DFT results

With PBE+D3(BJ), we obtain for WMo₃Se₃S₃Te₂ [Pm] a volumetric mass density of 7.351 g/cm^3, an average distance from each atom to its closest neighbor of 2.484 Å, an a of 5.650 Å, a cell parameter along the b axis of 3.283 Å, a unit-cell parameter c of 12.91 Å and an interaxial angle β in the conventional cell of 90.55 deg.
With r²SCAN, we obtain for ZrHfO₄ [Pc] a volumetric mass density of 7.965 g/cm^3, an average distance from each atom to its closest neighbor of 2.076 Å, an a of 5.125 Å, a cell parameter along the b axis of 5.193 Å, a unit-cell parameter c of 5.300 Å and an interaxial angle β in the conventional cell of 99.41 deg.
With PBE, we obtain for ScBi3O4Se2 [Amm2] a volumetric mass density of 8.126 g/cm^3, an average distance from each atom to its closest neighbor of 2.388 Å, an a of 5.464 Å, a cell parameter along the b axis of 5.462 Å, a unit-cell parameter c of 12.24 Å and an average distance from Bi to its 4 nearest neighbors of 2.341 Å.
Calculations on Si2C [C2221] with r²SCAN yield a volumetric mass density of 3.062 g/cm^3, an average distance from each atom to its closest neighbor of 1.929 Å, an a of 7.113 Å, a cell parameter along the b axis of 7.280 Å, a unit-cell parameter c of 5.714 Å and an average distance from Si to its 4 nearest neighbors of 2.155 Å.
With PBE, we obtain for BaSrHfTiO₆ [F4̄3m] a volumetric mass density of 6.671 g/cm^3, an average distance from each atom to its closest neighbor of 2.180 Å, an a of 8.168 Å, an average distance from Ti to its 6 nearest neighbors of 1.990 Å and an average distance from Hf to its 6 nearest neighbors of 2.094 Å.
With PBEsol, we obtain for FeCoP [P6̄2m] a volumetric mass density of 7.680 g/cm^3, an average distance from each atom to its closest neighbor of 2.187 Å, an a of 5.648 Å, a unit-cell parameter c of 3.422 Å and an average distance from Fe to its 11 nearest neighbors of 2.512 Å.
With PBEsol, we obtain for MoW₃ [Fm3̄m] a volumetric mass density of 17.20 g/cm^3, an average distance from each atom to its closest neighbor of 2.728 Å, an a of 6.300 Å, an average distance from Mo to its 8 nearest neighbors of 2.728 Å and an average distance from W to its 8 nearest neighbors of 2.728 Å.
With PBEsol, we obtain for Co₃Ni₃Sn₄TeS₃ [Cm] a volumetric mass density of 7.800 g/cm^3, an average distance from each atom to its closest neighbor of 2.315 Å, an a of 9.508 Å, a cell parameter along the b axis of 5.364 Å, a unit-cell parameter c of 9.306 Å and an interaxial angle β in the conventional cell of 109.4 deg.
With LDA, we obtain for Nb₈C₃N₃ [C222] a volumetric mass density of 8.218 g/cm^3, an average distance from each atom to its closest neighbor of 2.142 Å, an a of 6.178 Å, a cell parameter along the b axis of 8.695 Å, a unit-cell parameter c of 6.180 Å and an average distance from N to its 6 nearest neighbors of 2.169 Å.
Calculations on Mg₄Cd₄S₄TeSe₃ [Imm2] with PBEsol yield a volumetric mass density of 4.148 g/cm^3, an average distance from each atom to its closest neighbor of 2.519 Å, an a of 8.409 Å, a cell parameter along the b axis of 8.423 Å, a unit-cell parameter c of 11.75 Å and an average distance from Se to its 4 nearest neighbors of 2.600 Å.
With PBE, we obtain for Hf₆ZrTiC₂N₆ [Pm] a volumetric mass density of 11.60 g/cm^3, an average distance from each atom to its closest neighbor of 2.254 Å, an a of 5.586 Å, a cell parameter along the b axis of 3.222 Å, a unit-cell parameter c of 10.65 Å and an interaxial angle β in the conventional cell of 100.1 deg.
With r²SCAN, we obtain for Au₄AsP₅ [Cm] a volumetric mass density of 8.613 g/cm^3, an average distance from each atom to its closest neighbor of 2.276 Å, an a of 5.911 Å, a cell parameter along the b axis of 14.55 Å, a unit-cell parameter c of 4.809 Å and an interaxial angle β in the conventional cell of 108.4 deg.
Calculations on Hf₄S₄TeSe₃ [Cm] with PBE+D3(BJ) yield a volumetric mass density of 6.973 g/cm^3, an average distance from each atom to its closest neighbor of 2.586 Å, an a of 12.28 Å, a cell parameter along the b axis of 7.358 Å, a unit-cell parameter c of 8.735 Å and an interaxial angle β in the conventional cell of 133.3 deg.
With r²SCAN, we obtain for Th₄CdCu [I422] a volumetric mass density of 11.07 g/cm^3, an average distance from each atom to its closest neighbor of 3.080 Å, an average distance from Cu to its 10 nearest neighbors of 3.140 Å and an average distance from Cd to its 10 nearest neighbors of 3.140 Å.
With PBE, we obtain for In₈AlGaP₂As₈ [Pm] a volumetric mass density of 5.003 g/cm^3, an average distance from each atom to its closest neighbor of 2.591 Å, an a of 7.397 Å, a cell parameter along the b axis of 4.298 Å, a unit-cell parameter c of 17.67 Å and an interaxial angle β in the conventional cell of 97.88 deg.
Calculations on ZnCdNi4O8 [F-43m] with PBEsol yield a volumetric mass density of 6.257 g/cm^3, an average distance from each atom to its closest neighbor of 1.954 Å, an a of 8.310 Å, an average distance from Zn to its 4 nearest neighbors of 1.999 Å and an average distance from Cd to its 4 nearest neighbors of 2.100 Å.
With PBE, we obtain for CsRbO6Cl2 [R3m] a volumetric mass density of 3.048 g/cm^3, an average distance from each atom to its closest neighbor of 1.840 Å, an a of 6.239 Å, an average distance from Rb to its 9 nearest neighbors of 3.191 Å and an average distance from Cs to its 9 nearest neighbors of 3.258 Å.
Calculations on Mg₄AlIn₃ [R3̄m] with PBEsol yield a volumetric mass density of 4.408 g/cm^3, an average distance from each atom to its closest neighbor of 3.048 Å, an a of 6.520 Å, a unit-cell parameter c of 14.38 Å, an average distance from Al to its 12 nearest neighbors of 3.154 Å and an average distance from In to its 12 nearest neighbors of 3.154 Å.
Calculations on LaCoNi₄ [Cmmm] with PBEsol yield a volumetric mass density of 8.729 g/cm^3, an average distance from each atom to its closest neighbor of 2.479 Å, an a of 4.988 Å, a cell parameter along the b axis of 8.420 Å, a unit-cell parameter c of 3.919 Å and an average distance from Ni to its 6 nearest neighbors of 2.431 Å.
With PBE, we obtain for MnCoFe₅Ni [P4/mmm] a volumetric mass density of 8.093 g/cm^3, an a of 4.029 Å, a unit-cell parameter c of 5.711 Å, an average distance from Ni to its 12 nearest neighbors of 2.598 Å and an average distance from Fe to its 12 nearest neighbors of 2.595 Å.
With r²SCAN, we obtain for Sn₃SiSSe₇ [P1] a volumetric mass density of 4.376 g/cm^3, an average distance from each atom to its closest neighbor of 2.402 Å, an a of 6.068 Å, a cell parameter along the b axis of 6.570 Å, a unit-cell parameter c of 10.83 Å and an average distance from Sn to its 4 nearest neighbors of 2.529 Å.
With PBE, we obtain for K₂NaNb₃S₉ [P3m1] a volumetric mass density of 3.084 g/cm^3, an average distance from each atom to its closest neighbor of 2.491 Å, an a of 6.907 Å, a unit-cell parameter c of 8.711 Å, an average distance from K to its 12 nearest neighbors of 3.492 Å and an average distance from Na to its 12 nearest neighbors of 3.494 Å.
Calculations on MoW2Re [Ama2] with PBEsol yield a volumetric mass density of 17.40 g/cm^3, an average distance from each atom to its closest neighbor of 2.564 Å, an a of 5.004 Å, a cell parameter along the b axis of 7.040 Å, a unit-cell parameter c of 7.041 Å and an average distance from W to its 14 nearest neighbors of 2.897 Å.
With PBE, we obtain for SnSiGe₂O₈ [P1̄] a volumetric mass density of 6.282 g/cm^3, an average distance from each atom to its closest neighbor of 1.860 Å, an a of 4.794 Å, a cell parameter along the b axis of 4.821 Å, a unit-cell parameter c of 4.836 Å and an average distance from Sn to its 6 nearest neighbors of 2.162 Å.